DFT results

Q: What does HSE give for a vanadium atom occupying a Si lattice site next to a native C interstitial in 4H-CSi in P6_3mc (minimum-energy configuration at every charge state) (remark: the spin is unsure; not checked against measurements)?
A: The thermodynamic transition level ε(+1/0) relative to the valence band maximum at a hydrostatic volumetric strain of -1.5% is 1.298 eV, the thermodynamic transition level ε(+1/0) relative to the valence band maximum at a hydrostatic volumetric strain of +1.5% is 1.244 eV, the ε(+1/0) − E_VBM at +2% biaxial (001) strain is 0.766 eV, the Fermi level above EV at which the stable charge state changes between +1 and 0, for the lowest-energy defect orientation at -1% strain under uniaxial stress along [100] is 1.178 eV and the Fermi level above EV at which the stable charge state changes between +1 and 0, for the lowest-energy defect orientation at +1% strain under uniaxial stress along [100] is 1.094 eV.

Task: estimate the HSE result for a Ca–P defect pair (CaGa–PN) in wurtzite GaN in P6_3mc (minimum-energy configuration at every charge state) (remark: its two charges lie on unlike sites or axes; not checked against measurements).
Answer: thermodynamic transition level ε(+1/0) relative to the valence band maximum at a hydrostatic volumetric strain of -1.5% 1.083 eV, thermodynamic transition level ε(+1/0) relative to the valence band maximum at a hydrostatic volumetric strain of +1.5% 1.073 eV, ε(+1/0) − E_VBM at +2% biaxial (001) strain 0.618 eV and Fermi level above EV at which the stable charge state changes between +1 and 0, for the lowest-energy defect orientation at +1% strain under uniaxial stress along [100] 1.067 eV